* α-Al2O3 in R-3c, C on O's site next to C on O's site, charge -1, C1 symmetry, atom: the other of the defect's two C, with 1 C and 4 Al as neighbours: DFT (r2SCAN) highest single-atom vibrational wavenumber with all other atoms frozen 908 cm^-1, single-atom vibrational frequency along the axis of intermediate stiffness with all other atoms frozen 752 cm^-1, lowest principal Einstein frequency of the atom with the rest of the lattice held fixed 597 cm^-1
* Ge-I, H–C defect pair (H_{i}–C_{Ge}), at the measured lattice, charge -1, C3v symmetry, atom: the defect's H, with 1 C as neighbours: DFT (r2SCAN) highest single-atom vibrational wavenumber with all other atoms frozen 2808 cm^-1, single-atom vibrational frequency along the axis of intermediate stiffness with all other atoms frozen 1043 cm^-1, lowest principal Einstein frequency of the atom with the rest of the lattice held fixed 1042 cm^-1
* 4H-SiC, Ti–O defect pair (TiSi–OC), 4H polytype, charge 0, Cs symmetry, atom: the defect's O, with 2 Si and 1 Ti as neighbours: RPBE at r2SCAN's lattice (remark: the ground state's spin is unsure) highest single-atom vibrational wavenumber with all other atoms frozen 711 cm^-1
* diamond cubic Si in Fd-3m, Ge on Si's site next to N on Si's site, charge +1, C3v symmetry, atom: the defect's N, with 3 Si and 1 Ge as neighbours: DFT (r2SCAN) (remark: may depend on the cell's size and k-points) highest single-atom vibrational wavenumber with all other atoms frozen 473 cm^-1, single-atom vibrational frequency along the axis of intermediate stiffness with all other atoms frozen 468 cm^-1, lowest principal Einstein frequency of the atom with the rest of the lattice held fixed 344 cm^-1
* β-Si3N4, S incorporated on the N sublattice (SN), charge +1, C3h symmetry, atom: the defect's S, with 3 Si as neighbours: RPBE at r2SCAN's lattice highest single-atom vibrational wavenumber with all other atoms frozen 497 cm^-1
* monoclinic HfO2, O–Zr defect pair (O_{i}–Zr_{Hf}), charge 0, at a 3-fold site of O, C1 symmetry, atom: the defect's O, with 1 O, 1 Zr and 2 Hf as neighbours: DFT (r2SCAN) highest single-atom vibrational wavenumber with all other atoms frozen 679 cm^-1, single-atom vibrational frequency along the axis of intermediate stiffness with all other atoms frozen 414 cm^-1, lowest principal Einstein frequency of the atom with the rest of the lattice held fixed 286 cm^-1
* α-quartz SiO2 in P3221, Al on Si's site next to a vacancy of O, charge +1, C1 symmetry, atom: the defect's Al, with 3 O as neighbours: RPBE at r2SCAN's lattice highest single-atom vibrational wavenumber with all other atoms frozen 662 cm^-1
* tungstenite (WS2) in P6_3/mmc, H interstitial (H_{i}), 2H polytype, at the measured lattice, charge 0, Cs symmetry, atom: the defect's H, with 1 S as neighbours: DFT (r2SCAN) highest single-atom vibrational wavenumber with all other atoms frozen 1805 cm^-1, single-atom vibrational frequency along the axis of intermediate stiffness with all other atoms frozen 647 cm^-1, lowest principal Einstein frequency of the atom with the rest of the lattice held fixed 565 cm^-1
* monoclinic Ga2O3, H–Si defect pair (H_{i}–Si_{Ga}), charge 0, at a 4-fold site of Ga, C1 symmetry, atom: the defect's H, with 1 Si and 1 Ga as neighbours: DFT (r2SCAN) highest single-atom vibrational wavenumber with all other atoms frozen 1901 cm^-1, single-atom vibrational frequency along the axis of intermediate stiffness with all other atoms frozen 1611 cm^-1, lowest principal Einstein frequency of the atom with the rest of the lattice held fixed 1168 cm^-1
* hexagonal GaN, N–Al defect pair (N_{i}–Al_{Ga}), charge -1, C1 symmetry, atom: the defect's Al, with 5 N as neighbours: DFT (r2SCAN) highest single-atom vibrational wavenumber with all other atoms frozen 520 cm^-1, single-atom vibrational frequency along the axis of intermediate stiffness with all other atoms frozen 448 cm^-1, lowest principal Einstein frequency of the atom with the rest of the lattice held fixed 423 cm^-1